formula  method  remark  result
dissociation of adsorbed AlHF2 into adsorbed AlHF and F on Ru(0001)  harmonic transition-state theory on rev-vdW-DF2  this method missed its lab check on barriers  log10 kf(200 °C) in s⁻¹ 2.9; log10 kf(300 °C) in s⁻¹ 4.7; log10 kf(400 °C) in s⁻¹ 5.9; log10 of the reverse rate constant in s⁻¹ at 300 °C, per site at unit coverages 11.5; log10 of the reactive sticking coefficient at 300 °C 0.0
dissociation of adsorbed NH2 into adsorbed NH and H on Ir(111)  harmonic transition-state theory on r2SCAN+rVV10//rev-vdW-DF2  the same calculation in rev-vdW-DF2 missed its lab check on barriers  log10 kf(200 °C) in s⁻¹ 3.7; log10 kf(300 °C) in s⁻¹ 5.4; log10 kf(400 °C) in s⁻¹ 6.6; log10 of the reverse rate constant in s⁻¹ at 300 °C, per site at unit coverages 1.9